Simulation summary

ordered In0.75Ga0.25Se in Cm, atomically thin sheet, number of layers: 1
functional: revPBE+D3(BJ)
remark: doubtful
VBM depth below vacuum: 5.99 eV

cubic SrF2 in Fm-3m, (111) surface, 6.8 Å film
functional: PBEsol
VBM depth below vacuum: 7.68 eV
expt.: SrF2 (Fm-3m): ionisation energy = 10.96 eV (printed as work function, Fermi energy plus half the gap)